Computed values

BiGeSbO6 in P-31c, trigonal, temperature: 300 K | r²SCAN | size of cubic forces relative to harmonic forces in per cent for classical thermal motion 13 | percentage share of four-phonon interactions in the scattering of heat-conducting phonons 7 | percentage contribution of tunneling to thermal conductivity 7
CsCrCl3 in C2/c, at 300 K | r2SCAN+U+rVV10 | size of cubic forces relative to harmonic forces in per cent for classical thermal motion 26 | percentage share of four-phonon interactions in the scattering of heat-conducting phonons 18 | percentage contribution of tunneling to thermal conductivity 17
WMo3Te2Se2S4 in P3m1, trigonal, temperature: 600 K | r2SCAN+rVV10 | size of cubic forces relative to harmonic forces in per cent for classical thermal motion 17 | percentage share of four-phonon interactions in the scattering of heat-conducting phonons 6 | percentage contribution of tunneling to thermal conductivity 0.00
Ba2CuGaS4 in P21/m, at 300 K | r²SCAN | size of cubic forces relative to harmonic forces in per cent for classical thermal motion 23 | percentage share of four-phonon interactions in the scattering of heat-conducting phonons 29 | percentage contribution of tunneling to thermal conductivity 23
CuBS2 in I-42d, tetragonal, temperature: 600 K | r²SCAN | size of cubic forces relative to harmonic forces in per cent for classical thermal motion 22 | percentage share of four-phonon interactions in the scattering of heat-conducting phonons 14 | percentage contribution of tunneling to thermal conductivity 7
BaGa2Te4 in P4/nbm, tetragonal, temperature: 600 K | r2SCAN+rVV10 | size of cubic forces relative to harmonic forces in per cent for classical thermal motion 29 | percentage share of four-phonon interactions in the scattering of heat-conducting phonons 14 | percentage contribution of tunneling to thermal conductivity 11
W3MoTe6Se2 in P-6m2, at 300 K | r2SCAN+rVV10 | size of cubic forces relative to harmonic forces in per cent for classical thermal motion 13 | percentage share of four-phonon interactions in the scattering of heat-conducting phonons 3 | percentage contribution of tunneling to thermal conductivity 0.00
Sn2Te5 in C2/m, monoclinic, temperature: 300 K | r2SCAN+rVV10 | size of cubic forces relative to harmonic forces in per cent for classical thermal motion 21 | percentage share of four-phonon interactions in the scattering of heat-conducting phonons 15 | percentage contribution of tunneling to thermal conductivity 9
Hf2NiRuSb2 in I-42d, tetragonal, temperature: 600 K | r²SCAN | size of cubic forces relative to harmonic forces in per cent for classical thermal motion 17 | percentage share of four-phonon interactions in the scattering of heat-conducting phonons 5 | percentage contribution of tunneling to thermal conductivity 5
Sr3Sc(BO3)3 in R-3, rhombohedral, temperature: 600 K | r²SCAN | size of cubic forces relative to harmonic forces in per cent for classical thermal motion 19 | percentage share of four-phonon interactions in the scattering of heat-conducting phonons 18 | percentage contribution of tunneling to thermal conductivity 46
RhAsP in P21/c, at 300 K | r²SCAN | size of cubic forces relative to harmonic forces in per cent for classical thermal motion 12 | percentage share of four-phonon interactions in the scattering of heat-conducting phonons 2 | percentage contribution of tunneling to thermal conductivity 0.00
Sr2Mg2P3 in C2/m, at 300 K | r²SCAN | size of cubic forces relative to harmonic forces in per cent for classical thermal motion 19 | percentage share of four-phonon interactions in the scattering of heat-conducting phonons 5 | percentage contribution of tunneling to thermal conductivity 5
Ca6Ni5O15 in P21, monoclinic, temperature: 300 K | r2SCAN+U | size of cubic forces relative to harmonic forces in per cent for classical thermal motion 15 | percentage share of four-phonon interactions in the scattering of heat-conducting phonons 7 | percentage contribution of tunneling to thermal conductivity 23
MnTaO4 in C2/m, monoclinic, temperature: 600 K | r2SCAN+U | size of cubic forces relative to harmonic forces in per cent for classical thermal motion 20 | percentage share of four-phonon interactions in the scattering of heat-conducting phonons 11 | percentage contribution of tunneling to thermal conductivity 17
CoCrS3 in P21/m, at 300 K | r²SCAN | size of cubic forces relative to harmonic forces in per cent for classical thermal motion 15 | percentage share of four-phonon interactions in the scattering of heat-conducting phonons 3 | percentage contribution of tunneling to thermal conductivity 1
FeRuTe4 in P2/m, at 300 K | r²SCAN | size of cubic forces relative to harmonic forces in per cent for classical thermal motion 12 | percentage share of four-phonon interactions in the scattering of heat-conducting phonons 3 | percentage contribution of tunneling to thermal conductivity 0.00
PrOBr in P4/nmm, tetragonal, temperature: 300 K | r2SCAN+rVV10 | size of cubic forces relative to harmonic forces in per cent for classical thermal motion 14 | percentage share of four-phonon interactions in the scattering of heat-conducting phonons 10 | percentage contribution of tunneling to thermal conductivity 2
SrHfGe2O7 in C2, monoclinic, temperature: 600 K | r²SCAN | size of cubic forces relative to harmonic forces in per cent for classical thermal motion 21 | percentage share of four-phonon interactions in the scattering of heat-conducting phonons 25 | percentage contribution of tunneling to thermal conductivity 30
Nd3WO6(BO3) in P63, hexagonal, temperature: 600 K | r²SCAN | size of cubic forces relative to harmonic forces in per cent for classical thermal motion 20 | percentage share of four-phonon interactions in the scattering of heat-conducting phonons 13 | percentage contribution of tunneling to thermal conductivity 36
CaIn2P2 in R-3m, rhombohedral, temperature: 300 K | r2SCAN+rVV10 | size of cubic forces relative to harmonic forces in per cent for classical thermal motion 20 | percentage share of four-phonon interactions in the scattering of heat-conducting phonons 5 | percentage contribution of tunneling to thermal conductivity 1
PtP2O6 in Pmna, orthorhombic, temperature: 300 K | r²SCAN | size of cubic forces relative to harmonic forces in per cent for classical thermal motion 13 | percentage share of four-phonon interactions in the scattering of heat-conducting phonons 12 | percentage contribution of tunneling to thermal conductivity 1
CrTiWO6 in P42nm, tetragonal, temperature: 600 K | r2SCAN+U | size of cubic forces relative to harmonic forces in per cent for classical thermal motion 20 | percentage share of four-phonon interactions in the scattering of heat-conducting phonons 14 | percentage contribution of tunneling to thermal conductivity 20
Pr2Be2GeO7 in P-421m, tetragonal, temperature: 600 K | r²SCAN | size of cubic forces relative to harmonic forces in per cent for classical thermal motion 22 | percentage share of four-phonon interactions in the scattering of heat-conducting phonons 8 | percentage contribution of tunneling to thermal conductivity 15
Pd3In7 in Im-3m, cubic, temperature: 300 K | r²SCAN | size of cubic forces relative to harmonic forces in per cent for classical thermal motion 24 | percentage share of four-phonon interactions in the scattering of heat-conducting phonons 7 | percentage contribution of tunneling to thermal conductivity 11
Ba6Te3SeS2 in C2/m, monoclinic, temperature: 300 K | r2SCAN+rVV10 | size of cubic forces relative to harmonic forces in per cent for classical thermal motion 20 | percentage share of four-phonon interactions in the scattering of heat-conducting phonons 8 | percentage contribution of tunneling to thermal conductivity 6
InCrO3 in R-3, rhombohedral, temperature: 300 K | r2SCAN+U | size of cubic forces relative to harmonic forces in per cent for classical thermal motion 14 | percentage share of four-phonon interactions in the scattering of heat-conducting phonons 4 | percentage contribution of tunneling to thermal conductivity 1
ScGaO3 in C2/c, monoclinic, temperature: 300 K | r²SCAN | size of cubic forces relative to harmonic forces in per cent for classical thermal motion 15 | percentage share of four-phonon interactions in the scattering of heat-conducting phonons 3 | percentage contribution of tunneling to thermal conductivity 3
InGeAsS in P3m1, trigonal, temperature: 600 K | r2SCAN+rVV10 | size of cubic forces relative to harmonic forces in per cent for classical thermal motion 24 | percentage share of four-phonon interactions in the scattering of heat-conducting phonons 19 | percentage contribution of tunneling to thermal conductivity 1
GeP2Se6 in R3, rhombohedral, temperature: 300 K | r2SCAN+rVV10 | size of cubic forces relative to harmonic forces in per cent for classical thermal motion 17 | percentage share of four-phonon interactions in the scattering of heat-conducting phonons 8 | percentage contribution of tunneling to thermal conductivity 3
Ag2AlBSe4 in I-4, tetragonal, temperature: 300 K | r²SCAN | size of cubic forces relative to harmonic forces in per cent for classical thermal motion 20 | percentage share of four-phonon interactions in the scattering of heat-conducting phonons 26 | percentage contribution of tunneling to thermal conductivity 22
Ca2MnAs2 in Ibam, orthorhombic, temperature: 300 K | r²SCAN | size of cubic forces relative to harmonic forces in per cent for classical thermal motion 19 | percentage share of four-phonon interactions in the scattering of heat-conducting phonons 7 | percentage contribution of tunneling to thermal conductivity 5
bilayer ruthenate Ca3Ru2O7, temperature: 300 K | r²SCAN | size of cubic forces relative to harmonic forces in per cent for classical thermal motion 17 | percentage share of four-phonon interactions in the scattering of heat-conducting phonons 7 | percentage contribution of tunneling to thermal conductivity 11